Computed values

| formula | system | functional | remark | energy of formation for charge state +1 [eV] | energy of formation for charge state -1 [eV] |
|---|---|---|---|---|---|
| substitutional nitrogen impurity (N_O) in amorphous In-Ga-Zn-O of composition In:Ga:Zn = 3:1:1 | replacing O that was bonded to In at 2.10, 2.18, 2.23 and 2.40 Å, Fermi energy at the conduction band edge, with respect to ½N2 and ½O2 | r²SCAN | a learned potential made the glass; not checked against measurements, and a related check on crystals missed; one site in one model | 5.92 | 4.11 |